{"compound": "Cmcm Hf3AlN(001) on R3m BaTiO3(11-20)", "method": "r2SCAN+rVV10 with HSE06 band edges", "remark": "this method failed a lab check: a barrier's change between two metals on one substrate", "electron barrier [eV]": 0.169, "hole barrier [eV]": 3.50}
{"compound": "WSe2 monolayer supported on IrTe2", "method": "r2SCAN+rVV10 with HSE06 band edges", "remark": "this method failed a lab check: a barrier's change between two contacts, against spectra", "electron barrier [eV]": 1.21, "hole barrier [eV]": 0.537}
{"compound": "Ag(110) on a BaTiF6(11-20) substrate", "method": "r2SCAN+rVV10 with HSE06 band edges", "remark": "this method failed a lab check: a barrier's change between two metals on one substrate", "electron barrier [eV]": 0.610, "hole barrier [eV]": 6.03}
{"compound": "Ag(110) on a Sc2O3(110) substrate", "method": "r2SCAN+rVV10 with HSE06 band edges", "remark": "this method failed a lab check: a barrier's change between two metals on one substrate", "electron barrier [eV]": 2.24, "hole barrier [eV]": 3.45}
{"compound": "Pd(110) on an InGaZnO4(11-20) substrate", "method": "r2SCAN+rVV10 with HSE06 band edges", "remark": "this method failed a lab check: a barrier's change between two metals on one substrate", "electron barrier [eV]": 0.595, "hole barrier [eV]": 2.39}
{"compound": "Fm-3m Al(100) on P42/mnm MgSb2O6(100)", "method": "r2SCAN+rVV10 with HSE06 band edges", "remark": "this method failed a lab check: a barrier's change between two metals on one substrate", "electron barrier [eV]": -0.268, "hole barrier [eV]": 3.54}
{"compound": "Sb/In2AsP(110) contact", "method": "r2SCAN with HSE06 band edges", "remark": "this method failed a lab check: a barrier's change between two contacts on one III–V crystal; this method failed a lab check: a barrier's change between two nitrides or other such compounds on Si or Ge", "electron barrier [eV]": 0.0665, "hole barrier [eV]": 0.684}
{"compound": "phosphorene monolayer supported on 1T-TaS2", "method": "r2SCAN+rVV10 with HSE06 band edges", "remark": "this method failed a lab check: a barrier's change between two contacts, against spectra", "electron barrier [eV]": 1.17, "hole barrier [eV]": 0.343}
{"compound": "AuSn(10-10) on a hexagonal MoS2(0001) substrate", "method": "r2SCAN+rVV10 with HSE06 band edges", "remark": "this method failed a lab check: a barrier's change between two metals on one substrate", "electron barrier [eV]": 0.439, "hole barrier [eV]": 1.01}
{"compound": "Lu(10-10) on a Ga2AsP(100) [zincblende (110)] substrate", "method": "r2SCAN+rVV10 with HSE06 band edges", "remark": "this method failed a lab check: a barrier's change between two metals on one substrate", "electron barrier [eV]": 0.998, "hole barrier [eV]": 0.762}
{"compound": "P63/mmc Mg(0001) on Ia-3 Gd2O3(110)", "method": "r2SCAN+rVV10 with HSE06 band edges", "remark": "this method failed a lab check: a barrier's change between two metals on one substrate; 4f levels left out", "electron barrier [eV]": 0.983, "hole barrier [eV]": 4.41}
{"compound": "Pd2Si on Ge(111)", "method": "r2SCAN with HSE06 band edges", "electron barrier [eV]": 0.667, "hole barrier [eV]": -0.0140}
{"compound": "HoAs(100) on a BaO(100) substrate", "method": "r2SCAN+rVV10 with HSE06 band edges", "remark": "this method failed a lab check: a barrier's change between two metals on one substrate; 4f levels left out", "electron barrier [eV]": 0.0794, "hole barrier [eV]": 3.15}
{"compound": "WB2(0001) on a Ge2ON2(010) substrate", "method": "r2SCAN+rVV10 with HSE06 band edges", "remark": "this method failed a lab check: a barrier's change between two metals on one substrate", "electron barrier [eV]": 1.84, "hole barrier [eV]": 2.62}
{"compound": "WC(11-20) on a CdAs2O6(10-10) substrate", "method": "r2SCAN+rVV10 with HSE06 band edges", "remark": "this method failed a lab check: a barrier's change between two metals on one substrate", "electron barrier [eV]": 0.600, "hole barrier [eV]": 3.62}
{"compound": "Cr/GaAs(110) contact", "experimental value": "Cr on GaAs: Schottky barrier for electrons = 0.82 eV (300 K, n-type; average where reported values spread), Schottky barrier for holes = 0.56 eV (thick diode, I-V)", "method": "r2SCAN with HSE06 band edges", "remark": "this method failed a lab check: a barrier's change between two contacts on one III–V crystal; this method failed a lab check: a barrier's change between two nitrides or other such compounds on Si or Ge", "electron barrier [eV]": 0.223, "hole barrier [eV]": 1.00}
{"compound": "LaCd(111) on a rhombohedral Ga2O3(01-12) substrate", "method": "r2SCAN+rVV10 with HSE06 band edges", "remark": "this method failed a lab check: a barrier's change between two metals on one substrate", "electron barrier [eV]": 0.158, "hole barrier [eV]": 4.48}
{"compound": "CoGa(110) on a K2O(111) substrate", "method": "r2SCAN+rVV10 with HSE06 band edges", "remark": "this method failed a lab check: a barrier's change between two metals on one substrate", "electron barrier [eV]": 2.56, "hole barrier [eV]": 0.650}
{"compound": "Mg(0001) on a NaErS2(10-14) substrate", "method": "r2SCAN+rVV10 with HSE06 band edges", "remark": "this method failed a lab check: a barrier's change between two metals on one substrate; 4f levels left out", "electron barrier [eV]": 0.542, "hole barrier [eV]": 2.60}
{"compound": "Mg(10-11) on a RbLaS2(10-14) substrate", "method": "r2SCAN+rVV10 with HSE06 band edges", "remark": "this method failed a lab check: a barrier's change between two metals on one substrate", "electron barrier [eV]": 0.389, "hole barrier [eV]": 3.04}
{"compound": "amorphous Al0.5La0.5O1.29N0.14/4H-SiC stack", "method": "r2SCAN with hybrid band edges", "remark": "a learned potential made the glass; this method failed a lab check: barrier for electrons", "electron barrier [eV]": 0.627}
{"compound": "WTe2(001) on an InBr(110) substrate", "method": "r2SCAN+rVV10 with HSE06 band edges", "remark": "this method failed a lab check: a barrier's change between two metals on one substrate", "electron barrier [eV]": 1.21, "hole barrier [eV]": 0.0958}
{"compound": "Mo2N(001) on a NiO(100) substrate", "method": "r2SCAN+rVV10 with HSE06 band edges", "remark": "this method failed a lab check: a barrier's change between two metals on one substrate", "electron barrier [eV]": 1.44, "hole barrier [eV]": 3.19}
{"compound": "V5Si3(100) on a Ca4As2O(001) substrate", "method": "r2SCAN+rVV10 with HSE06 band edges", "remark": "this method failed a lab check: a barrier's change between two metals on one substrate", "electron barrier [eV]": 0.202, "hole barrier [eV]": 1.66}